Q: What does PBEsol give for a 2D slab of HfZrTiSe6 (hafnium zirconium titanium selenide) (+2.4% biaxial strain in its plane)?
A: The electron affinity is 5.36 eV.

Task: estimate the PBE result for a 2D slab of Ga2Ag2SeSTe2 (on the lattice of In2Ga2SeSTe2).
Answer: electron affinity 3.57 eV

Task: estimate the PBE result for a sheet of Sn2SSe3.
Answer: electron affinity 5.24 eV

Task: estimate the r2SCAN result for a 2D slab of TiSnS4 (titanium tin sulfide).
Answer: electron affinity 6.35 eV